First-principles data

FePSe (space group P21/c) was studied in derived from r²SCAN and from the RPA on formation and cohesion (on r²SCAN's orbitals), where its RPA formation energy minus that of the density functional equals -0.09 eV per atom.
C1 Ge1 Mn3 (space group Pm-3m) was studied in DFT-r2SCAN, where its incompressibility equals 100 GPa.
Cu1 Mo1 O4 (space group Cmcm) was studied in r²SCAN+U, where its modulus of rigidity (G) equals 35 GPa and its Young modulus equals 92 GPa.
The (01-12) surface of Mn3Ti2TcO9 (space group P3c1) was studied in r²SCAN+U, where its surface energy σ equals 1.31 J m⁻².
Mg1 N6 Nb3 Sc1 V1 (space group P6_322) was studied in DFT-PBEsol, where its volume equals 10.0 Å³/atom.
Within DFT-r2SCAN, CoNi3Ge2 (space group P-3m1) is found to have a net magnetization of 0.00 Bohr magnetons per atom.
Within LDA against the same mixture, Cr3 P2 Si1 (space group Pnma) (compare: mixture) is found to have a LDA decomposition energy (compound minus competing-phase mixture) of 52 meV per atom.
Nb1 O5 Sc2 (space group P2_1/c) was studied in DFT-r2SCAN, where its formation energy from the elements equals -3.41 eV per atom.
Ba1 Ga2 Se5 Sr1 (space group P2_1/c) was studied in DFT-r2SCAN, where its net magnetization equals 0.00 Bohr magnetons per atom.
As2 Ga2 Zn1 (space group P-3m1) was studied in r²SCAN+rVV10, where its mass per unit volume equals 5.52 g/cc, its energy relative to competing phases equals 40 meV per atom, its crystal binding energy relative to isolated atoms equals 3.09 eV per atom and its Fermi-level density of states equals 0.10 per eV per atom.
the Li3 Mg2 Ni2 O8 Ru1 (201) surface (space group Cmm2) was studied in r²SCAN+U (remark: may be polar), where its surface energy σ equals 1.31 J m⁻².
Within DFT-r2SCAN, Cr1 Ru4 V3 (space group Im-3m) is found to have a mass per unit volume of 9.43 g/cc, a crystal binding energy relative to isolated atoms of 5.57 eV per atom and a Fermi-level density of states of 0.784 per eV per atom.
F1 Ni1 Se5 Si2 (space group P-1) was studied in r²SCAN+rVV10 (remark: the magnetic order is undecided), where its net magnetization equals 0.00 Bohr magnetons per atom.
C1 O4 Zr1 (space group Pbca) was studied in r²SCAN+rVV10, where its calculated min. direct gap equals 3.68 eV.
Co1 Mn1 Si2 Y2 (space group P2_1/m) was studied in DFT-r2SCAN, where its incompressibility equals 92 GPa.
Within r²SCAN+rVV10, O2 Te1 Zn3 (space group Cmc2_1) is found to have a net magnetization of 0.00 Bohr magnetons per atom.